We ran HSE06 on r2SCAN+rVV10 geometries on Hf₀.₅Zr₀.₅O₂ (Pca2₁) doped with Ce at 6.25% of the cation sublattice ((111) film at 0% biaxial strain, one quasi-random Hf15Zr15Ce2O64 cell, uniform polarization reversal through the tetragonal structure) (remark: not checked against measurements) and found that its polarisation switching barrier is 49.8 meV per formula unit. We ran r2SCAN+rVV10 on vacancy-compensated Mn-doped Pca2₁ ZrO₂, Mn on 3.12% of cation sites and vacancies on 1.56% of O sites (stress-free, one quasi-random Zr31MnO63 cell, uniform polarization reversal through the tetragonal structure) (remark: not checked against measurements) and found that its polarisation switching barrier is 32.3 meV per formula unit, its ΔE between final and initial polarization states, E_final − E_initial, with dopants kept on their original sites is 9.2 meV per formula unit and its Ps along c (ΔP/2) is 49.5 μC/cm². We ran PBEsol on vacancy-compensated Ba-doped Pca2₁ HfO₂, Ba on 3.12% of cation sites and vacancies on 1.56% of O sites ((001) film at -1% biaxial strain, one quasi-random Hf31BaO63 cell, uniform polarization reversal with oxygen crossing the cation planes, through Pbcm) (remark: not checked against measurements) and found that its polarisation switching barrier is 151.6 meV per formula unit, its ΔE between final and initial polarization states, E_final − E_initial, with dopants kept on their original sites is -0.1 meV per formula unit and its Ps along c (ΔP/2) is 64.1 μC/cm². We ran LDA on wurtzite Al0.75Sc0.25N with Y on 8.33% of the cation sites (stress-free, one quasi-random Al32Sc12Y4N48 cell, uniform polarization reversal through the layered hexagonal structure) (remark: not checked against measurements) and found that its polarisation switching barrier is 84.1 meV per formula unit and its ΔE between final and initial polarization states, E_final − E_initial, with dopants kept on their original sites is 13.7 meV per formula unit.